Calculated properties

Sr4Pd5Zn3 in P-6m2, neutral Zn vacancy (site 1 of 2), 36-atom cell / r2SCAN+SOC / average DOS within approximately ±0.4 eV of the Fermi level 0.359 states/eV per atom
tetragonal Rb3NiO2(1 0 0) in P42/mnm, No. 136, 9.3 Å film / HSE06 hybrid DFT (remark: doubtful: it includes the strain energy of another functional's geometry) / surface energy σ 0.44 J/m2